Simulation summary

With RPBE//r2SCAN+rVV10, we obtain for the etch step (*N)(*O)2SiF + HF(g) → (*N)(*O)SiF2 + *OH (HF breaking the Si-O back bond, with a neighbouring group of the surface as the proton's relay) on amorphous Si2N2O surface with 1.7 NH2/nm², 3.4 OH/nm² and 3.4 NH/nm² (Si with F at 1.59 Å, O at 1.62 and 1.62 Å and N at 1.70 Å in the initial state, 1.62 Å bond ruptured, 1.18 nm² per cell) (remark: not checked against measurements; one patch of a glass that a learned potential made; one site of one small amorphous model; the surface is metastable, as it has a lower form) an adsorption energy before reaction (negative if bound) of -0.48 eV and a reaction energy (from the separated reactants to the product, at the best site found) of -0.04 eV. Calculations on the ligand transfer Cl* + Zn(C2H5)2 → C2H5* + ZnCl(C2H5), which hands C2H5 to a top Zn atom (originally bonded to 4 Cl) on (100) surface of δ-ZnCl2 (surface unit cell of 1.82 nm²) with HSE06-D3(BJ)//r2SCAN+rVV10 (remark: not checked against measurements) yield an adsorption energy before reaction (negative if bound) of -0.61 eV, a reaction energy (from the separated reactants to the separated products) of 0.56 eV, a reaction energy (from the separated reactants to the adsorbed products, before desorption) of 0.14 eV, a desorption energy of the gaseous product of 0.42 eV and a reaction energy (from the separated reactants to the separated products, in the surface's lowest form found) of 0.36 eV.